Relaxed structures from a DFT study of TaCl5 adsorbed on fluorinated anatase TiO2(101), with 5.2 terminal F and 5.2 bridging F per nm²

They can include metastable forms and reference structures, such as a clean host or a free molecule. Learned potentials proposed many of the starting structures, and made any amorphous part.

A slab (Cl5F24O84TaTi48), relaxed in r2SCAN+rVV10 with the first 42 atoms held:
162
Lattice="11.3252 0 0 0 10.2475 0 0 0 36" pbc="T T F"
F 3.767 3.546 5.002
F 7.538 3.544 5.002
F 11.314 3.545 5
F 1.879 8.669 5.002
F 5.65 8.667 5.001
F 9.429 8.669 5.001
F 3.764 1.224 6.089
F 7.542 1.224 6.09
F 11.317 1.224 6.089
F 1.877 6.347 6.089
F 5.652 6.347 6.089
F 9.429 6.348 6.089
Ti 3.766 3.128 6.697
Ti 7.542 3.128 6.697
Ti 11.317 3.127 6.695
Ti 1.878 8.25 6.697
Ti 5.652 8.25 6.696
Ti 9.428 8.251 6.696
O 1.878 3.411 6.979
O 5.653 3.412 6.982
O 9.428 3.411 6.98
O 3.765 8.535 6.982
O 7.541 8.535 6.98
O 11.316 8.536 6.98
O 3.765 4.921 7.495
O 7.541 4.921 7.494
O 11.316 4.92 7.494
O 1.878 10.044 7.495
O 5.653 10.044 7.493
O 9.428 10.045 7.494
Ti 3.766 0.142 7.724
Ti 7.541 0.141 7.724
Ti 11.317 0.142 7.724
Ti 1.879 5.265 7.725
Ti 5.654 5.265 7.725
Ti 9.43 5.266 7.725
O 3.767 1.957 8.402
O 7.542 1.957 8.403
O 11.316 1.958 8.403
O 1.879 7.081 8.402
O 5.655 7.081 8.403
O 9.43 7.081 8.403
O 1.878 4.925 9.567
O 5.653 4.924 9.568
O 9.429 4.924 9.568
O 3.766 10.049 9.567
O 7.54 10.048 9.567
O 11.316 10.049 9.567
Ti 3.765 1.675 10.265
Ti 7.542 1.675 10.265
Ti 11.316 1.676 10.264
Ti 1.878 6.8 10.265
Ti 5.654 6.803 10.267
Ti 9.429 6.8 10.265
O 1.879 2.02 10.467
O 5.654 2.02 10.467
O 9.429 2.02 10.468
O 3.766 7.143 10.468
O 7.541 7.143 10.468
O 11.316 7.143 10.468
O 3.767 3.509 11.025
O 7.541 3.509 11.025
O 11.316 3.509 11.026
O 1.879 8.633 11.025
O 5.654 8.632 11.025
O 9.429 8.633 11.025
Ti 1.878 3.855 11.223
Ti 5.654 3.857 11.213
Ti 9.429 3.855 11.223
Ti 3.765 8.979 11.221
Ti 7.542 8.979 11.222
Ti 11.316 8.979 11.223
O 3.765 0.588 11.907
O 7.542 0.588 11.907
O 11.317 0.589 11.906
O 1.88 5.713 11.906
O 5.654 5.712 11.908
O 9.428 5.713 11.907
O 1.879 3.556 13.095
O 5.654 3.553 13.093
O 9.428 3.556 13.095
O 3.767 8.678 13.095
O 7.54 8.678 13.095
O 11.316 8.68 13.094
Ti 3.762 0.283 13.776
Ti 7.545 0.283 13.776
Ti 11.316 0.285 13.775
Ti 1.878 5.41 13.775
Ti 5.654 5.415 13.779
Ti 9.43 5.41 13.775
O 1.878 0.635 13.976
O 5.654 0.633 13.973
O 9.43 0.635 13.975
O 3.766 5.757 13.979
O 7.541 5.757 13.979
O 11.316 5.758 13.975
O 3.767 2.121 14.535
O 7.54 2.121 14.535
O 11.316 2.122 14.542
O 1.878 7.246 14.537
O 5.654 7.244 14.542
O 9.429 7.246 14.537
Ti 5.653 2.463 14.717
Ti 1.877 2.461 14.752
Ti 9.43 2.46 14.752
Ti 3.764 7.583 14.752
Ti 7.544 7.583 14.752
Ti 11.316 7.582 14.752
O 1.876 4.349 15.431
O 5.654 4.339 15.429
O 9.43 4.349 15.431
O 3.758 9.47 15.43
O 7.55 9.47 15.43
O 11.316 9.468 15.428
O 1.886 2.194 16.608
O 5.654 2.174 16.6
O 9.422 2.194 16.608
O 3.76 7.314 16.611
O 7.545 7.314 16.611
O 11.316 7.312 16.609
Ti 1.877 4.032 17.263
Ti 9.43 4.032 17.263
Ti 5.654 4.057 17.269
Ti 3.754 9.151 17.264
Ti 7.553 9.151 17.264
Ti 11.316 9.158 17.262
O 3.763 4.366 17.517
O 7.544 4.366 17.517
O 11.316 4.371 17.512
O 1.879 9.484 17.515
O 5.654 9.511 17.475
O 9.428 9.484 17.515
O 3.761 0.753 18.042
O 7.547 0.753 18.042
O 11.316 0.759 18.003
O 1.88 5.881 18.042
O 5.654 5.875 18.027
O 9.427 5.881 18.042
Ti 5.654 1.06 18.215
Ti 1.874 1.036 18.345
Ti 9.434 1.036 18.345
Ti 3.758 6.157 18.345
Ti 7.547 6.157 18.346
Ti 11.315 6.16 18.338
F 1.861 2.933 18.91
F 5.653 2.936 18.878
F 9.445 2.933 18.91
F 3.793 8.062 18.908
F 7.52 8.062 18.908
F 11.318 8.064 18.908
F 1.813 0.582 20.02
F 5.652 0.598 19.986
F 9.493 0.582 20.02
F 3.771 5.735 20.032
F 7.539 5.734 20.032
F 11.317 5.733 20.026
Cl 4.029 2.516 21.614
Cl 7.278 2.514 21.613
Cl 4.031 9.555 22.12
Cl 7.274 9.553 22.118
Ta 5.653 0.96 22.235
Cl 5.654 1.318 24.445

A slab (Cl5F24O84TaTi48), relaxed in r2SCAN+rVV10 with the first 42 atoms held:
162
Lattice="11.3252 0 0 0 10.2475 0 0 0 36" pbc="T T F"
F 3.767 3.546 5.002
F 7.538 3.544 5.002
F 11.314 3.545 5
F 1.879 8.669 5.002
F 5.65 8.667 5.001
F 9.429 8.669 5.001
F 3.764 1.224 6.089
F 7.542 1.224 6.09
F 11.317 1.224 6.089
F 1.877 6.347 6.089
F 5.652 6.347 6.089
F 9.429 6.348 6.089
Ti 3.766 3.128 6.697
Ti 7.542 3.128 6.697
Ti 11.317 3.127 6.695
Ti 1.878 8.25 6.697
Ti 5.652 8.25 6.696
Ti 9.428 8.251 6.696
O 1.878 3.411 6.979
O 5.653 3.412 6.982
O 9.428 3.411 6.98
O 3.765 8.535 6.982
O 7.541 8.535 6.98
O 11.316 8.536 6.98
O 3.765 4.921 7.495
O 7.541 4.921 7.494
O 11.316 4.92 7.494
O 1.878 10.044 7.495
O 5.653 10.044 7.493
O 9.428 10.045 7.494
Ti 3.766 0.142 7.724
Ti 7.541 0.141 7.724
Ti 11.317 0.142 7.724
Ti 1.879 5.265 7.725
Ti 5.654 5.265 7.725
Ti 9.43 5.266 7.725
O 3.767 1.957 8.402
O 7.542 1.957 8.403
O 11.316 1.958 8.403
O 1.879 7.081 8.402
O 5.655 7.081 8.403
O 9.43 7.081 8.403
O 1.878 4.925 9.567
O 5.653 4.925 9.568
O 9.429 4.925 9.567
O 3.766 10.049 9.567
O 7.54 10.048 9.567
O 11.316 10.048 9.568
Ti 3.767 1.675 10.264
Ti 7.541 1.675 10.264
Ti 11.316 1.679 10.266
Ti 1.879 6.799 10.265
Ti 5.654 6.799 10.265
Ti 9.428 6.799 10.266
O 1.879 2.019 10.468
O 5.654 2.019 10.469
O 9.429 2.019 10.469
O 3.766 7.143 10.467
O 7.541 7.143 10.468
O 11.316 7.143 10.468
O 3.766 3.509 11.024
O 7.541 3.509 11.024
O 11.316 3.509 11.024
O 1.878 8.632 11.025
O 5.654 8.632 11.026
O 9.429 8.632 11.025
Ti 1.88 3.854 11.222
Ti 5.654 3.854 11.223
Ti 9.428 3.854 11.222
Ti 3.767 8.979 11.222
Ti 7.541 8.979 11.223
Ti 11.316 8.981 11.212
O 3.765 0.589 11.906
O 7.542 0.589 11.907
O 11.316 0.588 11.908
O 1.88 5.712 11.907
O 5.654 5.713 11.907
O 9.428 5.711 11.907
O 1.877 3.553 13.095
O 5.654 3.555 13.094
O 9.43 3.553 13.095
O 3.765 8.679 13.095
O 7.542 8.679 13.095
O 11.316 8.677 13.093
Ti 3.767 0.285 13.775
Ti 7.54 0.285 13.775
Ti 11.316 0.291 13.778
Ti 1.882 5.406 13.776
Ti 5.654 5.409 13.775
Ti 9.425 5.406 13.776
O 1.878 0.633 13.979
O 5.654 0.633 13.975
O 9.429 0.633 13.979
O 3.767 5.758 13.976
O 7.54 5.758 13.976
O 11.316 5.756 13.974
O 3.766 2.121 14.536
O 7.541 2.121 14.536
O 11.316 2.12 14.541
O 1.877 7.244 14.534
O 5.654 7.245 14.541
O 9.43 7.244 14.534
Ti 11.316 7.586 14.717
Ti 1.881 2.458 14.752
Ti 5.654 2.457 14.753
Ti 9.426 2.458 14.752
Ti 3.767 7.583 14.752
Ti 7.54 7.583 14.752
O 1.887 4.345 15.43
O 5.653 4.344 15.429
O 9.42 4.345 15.43
O 3.768 9.472 15.431
O 7.539 9.472 15.431
O 11.316 9.462 15.429
O 1.883 2.189 16.61
O 5.654 2.187 16.608
O 9.424 2.189 16.611
O 3.759 7.317 16.608
O 7.548 7.317 16.608
O 11.316 7.297 16.6
Ti 1.89 4.026 17.263
Ti 5.653 4.033 17.261
Ti 9.416 4.026 17.264
Ti 3.767 9.154 17.263
Ti 7.54 9.154 17.263
Ti 11.316 9.179 17.269
O 3.765 4.359 17.516
O 7.541 4.359 17.516
O 11.316 4.386 17.475
O 1.881 9.488 17.517
O 5.653 9.493 17.512
O 9.426 9.488 17.517
O 11.316 0.749 18.027
O 3.765 0.756 18.042
O 7.542 0.756 18.042
O 1.884 5.876 18.041
O 5.653 5.882 18.003
O 9.423 5.876 18.041
Ti 11.316 6.183 18.216
Ti 1.885 1.031 18.346
Ti 5.654 1.034 18.338
Ti 9.421 1.031 18.346
Ti 3.771 6.158 18.346
Ti 7.536 6.158 18.345
F 1.855 2.936 18.908
F 5.654 2.938 18.908
F 9.452 2.936 18.908
F 3.783 8.055 18.909
F 7.524 8.056 18.909
F 11.316 8.058 18.878
F 1.874 0.608 20.032
F 5.653 0.606 20.026
F 9.432 0.608 20.032
F 3.829 5.704 20.02
F 7.476 5.704 20.02
F 11.316 5.717 19.985
Cl 1.613 7.624 21.628
Cl 9.69 7.625 21.623
Cl 1.61 4.412 22.112
Cl 9.691 4.413 22.108
Ta 11.313 6.065 22.237
Cl 11.31 6.408 24.449

A slab (Cl5F24O84TaTi48), relaxed in r2SCAN+rVV10 with the first 42 atoms held:
162
Lattice="11.3252 0 0 0 10.2475 0 0 0 36" pbc="T T F"
F 3.767 3.546 5.002
F 7.538 3.544 5.002
F 11.314 3.545 5
F 1.879 8.669 5.002
F 5.65 8.667 5.001
F 9.429 8.669 5.001
F 3.764 1.224 6.089
F 7.542 1.224 6.09
F 11.317 1.224 6.089
F 1.877 6.347 6.089
F 5.652 6.347 6.089
F 9.429 6.348 6.089
Ti 3.766 3.128 6.697
Ti 7.542 3.128 6.697
Ti 11.317 3.127 6.695
Ti 1.878 8.25 6.697
Ti 5.652 8.25 6.696
Ti 9.428 8.251 6.696
O 1.878 3.411 6.979
O 5.653 3.412 6.982
O 9.428 3.411 6.98
O 3.765 8.535 6.982
O 7.541 8.535 6.98
O 11.316 8.536 6.98
O 3.765 4.921 7.495
O 7.541 4.921 7.494
O 11.316 4.92 7.494
O 1.878 10.044 7.495
O 5.653 10.044 7.493
O 9.428 10.045 7.494
Ti 3.766 0.142 7.724
Ti 7.541 0.141 7.724
Ti 11.317 0.142 7.724
Ti 1.879 5.265 7.725
Ti 5.654 5.265 7.725
Ti 9.43 5.266 7.725
O 3.767 1.957 8.402
O 7.542 1.957 8.403
O 11.316 1.958 8.403
O 1.879 7.081 8.402
O 5.655 7.081 8.403
O 9.43 7.081 8.403
O 1.878 4.924 9.567
O 5.654 4.924 9.567
O 9.429 4.924 9.568
O 3.767 10.049 9.567
O 7.541 10.047 9.567
O 11.316 10.048 9.567
Ti 3.767 1.675 10.264
Ti 7.541 1.675 10.265
Ti 11.318 1.675 10.265
Ti 1.88 6.799 10.265
Ti 5.654 6.799 10.265
Ti 9.43 6.802 10.267
O 1.879 2.019 10.467
O 5.654 2.019 10.467
O 9.429 2.019 10.468
O 3.767 7.142 10.467
O 7.542 7.142 10.467
O 11.317 7.142 10.468
O 3.767 3.508 11.025
O 7.542 3.508 11.025
O 11.317 3.508 11.025
O 1.879 8.632 11.024
O 5.654 8.632 11.025
O 9.43 8.632 11.025
Ti 1.88 3.854 11.223
Ti 5.654 3.854 11.223
Ti 9.429 3.856 11.212
Ti 3.767 8.978 11.222
Ti 7.541 8.978 11.221
Ti 11.318 8.978 11.221
O 3.767 0.588 11.906
O 7.541 0.587 11.906
O 11.319 0.587 11.906
O 1.879 5.712 11.906
O 5.656 5.712 11.906
O 9.43 5.711 11.908
O 1.88 3.555 13.094
O 5.655 3.555 13.094
O 9.43 3.552 13.092
O 3.767 8.678 13.093
O 7.544 8.676 13.094
O 11.317 8.676 13.094
Ti 3.768 0.284 13.774
Ti 7.539 0.282 13.775
Ti 11.322 0.282 13.775
Ti 1.881 5.408 13.775
Ti 5.654 5.408 13.775
Ti 9.431 5.414 13.778
O 1.881 0.634 13.975
O 5.654 0.634 13.975
O 9.43 0.631 13.972
O 3.768 5.756 13.974
O 7.543 5.757 13.977
O 11.318 5.757 13.977
O 3.768 2.12 14.54
O 7.544 2.12 14.533
O 11.317 2.12 14.534
O 1.881 7.244 14.536
O 5.655 7.244 14.536
O 9.43 7.243 14.541
Ti 9.43 2.461 14.716
Ti 7.54 7.582 14.75
Ti 1.881 2.459 14.752
Ti 5.654 2.459 14.752
Ti 3.768 7.58 14.751
Ti 11.32 7.582 14.751
O 1.882 4.348 15.43
O 5.654 4.347 15.431
O 9.431 4.338 15.427
O 0.001 9.468 15.429
O 3.768 9.467 15.428
O 7.534 9.469 15.43
O 1.874 2.193 16.607
O 5.663 2.192 16.607
O 9.43 2.172 16.597
O 3.769 7.31 16.608
O 7.538 7.312 16.61
O 11.324 7.312 16.61
Ti 1.881 4.03 17.263
Ti 5.654 4.029 17.262
Ti 9.43 4.055 17.267
Ti 0.005 9.149 17.263
Ti 7.531 9.147 17.263
Ti 3.768 9.155 17.26
O 3.768 4.369 17.511
O 7.541 4.364 17.515
O 11.321 4.364 17.515
O 1.881 9.481 17.515
O 5.656 9.482 17.515
O 9.43 9.508 17.472
O 3.768 0.757 18.002
O 7.538 0.751 18.042
O 11.324 0.751 18.035
O 1.879 5.879 18.041
O 5.657 5.879 18.041
O 9.431 5.873 18.025
Ti 9.43 1.058 18.212
Ti 1.885 1.033 18.343
Ti 5.65 1.033 18.345
Ti 0 6.155 18.344
Ti 3.769 6.157 18.337
Ti 7.537 6.154 18.345
F 1.895 2.931 18.908
F 5.64 2.93 18.908
F 9.432 2.933 18.876
F 3.768 8.06 18.907
F 7.566 8.058 18.907
F 11.293 8.059 18.907
F 1.942 0.582 20.018
F 5.59 0.578 20.02
F 9.438 0.59 19.981
F 3.767 5.729 20.025
F 7.547 5.727 20.03
F 11.313 5.729 20.029
Cl 7.804 2.493 21.614
Cl 11.053 2.494 21.625
Cl 7.807 9.528 22.091
Cl 11.05 9.528 22.107
Ta 9.428 0.933 22.23
Cl 9.42 1.271 24.443

A slab (Cl5F24O84TaTi48), relaxed in r2SCAN+rVV10 with the first 42 atoms held:
162
Lattice="11.3252 0 0 0 10.2475 0 0 0 36" pbc="T T F"
F 3.767 3.546 5.002
F 7.538 3.544 5.002
F 11.314 3.545 5
F 1.879 8.669 5.002
F 5.65 8.667 5.001
F 9.429 8.669 5.001
F 3.764 1.224 6.089
F 7.542 1.224 6.09
F 11.317 1.224 6.089
F 1.877 6.347 6.089
F 5.652 6.347 6.089
F 9.429 6.348 6.089
Ti 3.766 3.128 6.697
Ti 7.542 3.128 6.697
Ti 11.317 3.127 6.695
Ti 1.878 8.25 6.697
Ti 5.652 8.25 6.696
Ti 9.428 8.251 6.696
O 1.878 3.411 6.979
O 5.653 3.412 6.982
O 9.428 3.411 6.98
O 3.765 8.535 6.982
O 7.541 8.535 6.98
O 11.316 8.536 6.98
O 3.765 4.921 7.495
O 7.541 4.921 7.494
O 11.316 4.92 7.494
O 1.878 10.044 7.495
O 5.653 10.044 7.493
O 9.428 10.045 7.494
Ti 3.766 0.142 7.724
Ti 7.541 0.141 7.724
Ti 11.317 0.142 7.724
Ti 1.879 5.265 7.725
Ti 5.654 5.265 7.725
Ti 9.43 5.266 7.725
O 3.767 1.957 8.402
O 7.542 1.957 8.403
O 11.316 1.958 8.403
O 1.879 7.081 8.402
O 5.655 7.081 8.403
O 9.43 7.081 8.403
O 1.878 4.924 9.568
O 5.653 4.924 9.569
O 9.428 4.924 9.568
O 3.766 10.049 9.566
O 7.541 10.049 9.566
O 11.316 10.049 9.567
Ti 3.766 1.677 10.264
Ti 7.541 1.677 10.264
Ti 11.316 1.677 10.264
Ti 1.878 6.799 10.265
Ti 5.654 6.799 10.266
Ti 9.43 6.798 10.265
O 1.879 2.021 10.467
O 5.654 2.021 10.468
O 9.428 2.02 10.468
O 3.766 7.141 10.468
O 7.542 7.141 10.469
O 11.317 7.142 10.469
O 3.767 3.509 11.027
O 7.541 3.509 11.028
O 11.316 3.509 11.027
O 1.878 8.632 11.023
O 5.654 8.632 11.02
O 9.429 8.632 11.023
Ti 1.878 3.855 11.224
Ti 5.654 3.856 11.222
Ti 9.429 3.855 11.225
Ti 3.766 8.977 11.218
Ti 7.542 8.977 11.219
Ti 11.316 8.979 11.221
O 3.766 0.589 11.904
O 7.541 0.588 11.904
O 11.316 0.589 11.905
O 1.878 5.712 11.908
O 5.655 5.711 11.91
O 9.43 5.712 11.909
O 1.877 3.555 13.096
O 5.653 3.554 13.099
O 9.43 3.555 13.097
O 3.768 8.678 13.089
O 7.539 8.677 13.09
O 11.316 8.681 13.094
Ti 3.764 0.288 13.771
Ti 7.543 0.287 13.771
Ti 11.316 0.288 13.774
Ti 1.878 5.408 13.776
Ti 5.654 5.408 13.78
Ti 9.43 5.408 13.777
O 1.878 0.638 13.972
O 5.654 0.633 13.976
O 9.43 0.637 13.973
O 3.767 5.755 13.978
O 7.542 5.756 13.979
O 11.316 5.755 13.983
O 3.767 2.12 14.542
O 7.541 2.12 14.537
O 11.316 2.122 14.542
O 1.878 7.245 14.533
O 5.654 7.245 14.537
O 9.43 7.246 14.534
Ti 5.654 2.457 14.744
Ti 3.765 7.582 14.743
Ti 7.543 7.583 14.744
Ti 11.316 7.585 14.748
Ti 1.878 2.46 14.754
Ti 9.429 2.458 14.756
O 1.885 4.347 15.433
O 5.657 4.341 15.44
O 9.422 4.346 15.435
O 3.754 9.469 15.419
O 7.553 9.47 15.421
O 11.318 9.474 15.43
O 1.875 2.192 16.612
O 5.658 2.178 16.61
O 9.425 2.189 16.612
O 3.764 7.316 16.604
O 7.544 7.317 16.607
O 11.316 7.318 16.608
Ti 1.879 4.033 17.265
Ti 5.655 4.031 17.273
Ti 9.429 4.03 17.266
Ti 3.757 9.161 17.251
Ti 7.55 9.162 17.253
Ti 11.317 9.16 17.262
O 3.767 4.359 17.528
O 7.542 4.354 17.541
O 11.317 4.368 17.509
O 1.877 9.493 17.51
O 5.654 9.509 17.467
O 9.43 9.497 17.507
O 3.765 0.762 18.013
O 7.541 0.761 18.034
O 1.879 5.881 18.026
O 5.655 5.874 18.026
O 9.428 5.88 18.027
O 11.317 0.752 18.054
Ti 1.88 1.038 18.341
Ti 5.653 1.03 18.29
Ti 9.431 1.035 18.349
Ti 3.766 6.164 18.322
Ti 7.543 6.165 18.324
Ti 11.316 6.159 18.327
F 1.868 2.937 18.913
F 5.64 2.905 18.905
F 9.467 2.931 18.913
F 3.784 8.078 18.893
F 7.527 8.082 18.894
F 11.314 8.063 18.906
F 1.918 0.598 20.026
F 9.406 0.58 20.03
F 11.317 5.733 20.017
F 3.756 5.784 20.021
F 7.547 5.804 20.026
Cl 5.62 0.298 20.414
Cl 7.486 3.042 21.503
Cl 4.236 3.156 21.768
Ta 5.922 1.985 22.851
Cl 7.478 0.329 23.272
F 4.621 0.712 23.251
Cl 6.051 3.156 24.751
